γ-InSe (R3m, no. 160), lithium-on-selenium substitution (site 1 of 2), 1 out of 14 | rVV10 (remark: doubtful) | energy of substitution: 1.12 eV
AuPd$_2$Zr (I4/mmm, no. 139), silver-on-palladium substitution, 1 out of 16 | r2SCAN-L | density of states within about 0.4 eV of the Fermi energy: 0.375 states/eV per atom
Cd$_3$Mg$_3$Se$_5$Te (P3m1, no. 156), arsenic-on-selenium substitution (site 5 of 5), 1 out of 20 | r²SCAN (remark: doubtful) | cell spin magnetic moment: 0.984 μ_B
(11$\bar{2}$0) CdHg$_3$S$_2$Te$_2$ surface (R3m, no. 160), film thickness 8.7 Å | HSE06 | theoretical band gap: 1.61 eV
ordered SiS$_{0.5}$Se$_{1.5}$ (Cm, no. 8), arsenic-on-selenium substitution (site 3 of 3), 1 out of 18 | r2SCAN+D3(BJ) (remark: doubtful) | theoretical largest energy gap near the Fermi level: 1.151 eV
cubic Al$_3$Ti, lead-on-titanium substitution, 1 out of 8 | MGGAC | density of states within about 0.4 eV of the Fermi energy: 0.492 states/eV per atom
CuGa3AsPTe2 (I212121, #24) | LDA (remark: doubtful: it includes the strain energy of another functional's geometry) | formation enthalpy: -0.22 eV per atom
In$_3$Te (Pnma, no. 62) | LDA | density of states within about 0.4 eV of the Fermi energy: 0.371 states/eV per atom
Bi$_4$La$_2$Rh (P$\bar{4}$m2, no. 115), lead-on-bismuth substitution (site 2 of 3), 1 out of 16 | HISS | density of states within about 0.4 eV of the Fermi energy: 0.488 states/eV per atom
Pd2P2O7 (C2/c), Au substituting for Pd (site 2 of 2), 1 in 8 | vdW-DF-cx | cell spin magnetic moment: 1 μ_B | largest atomic spin magnetic moment: 0.477 μ_B
Zn2Al3GaSe8 (R-3m) | HSE06 | orientationally averaged effective hole mass (harmonic average): 0.514 m_0 | energy of mixing ΔE$_{mix}$ (reference states: ZnGa$_2$Se$_4$ and ZnAl$_2$Se$_4$, both in space group Fd$\bar{3}$m): 0.864 meV atom⁻¹
AsSe$_3$Y$_4$ (Cmmm, no. 65), sulfur-on-selenium substitution (site 1 of 2), 1 out of 12 | HSE06 (remark: doubtful: it includes the strain energy of another functional's geometry) | energy of substitution: -0.22 eV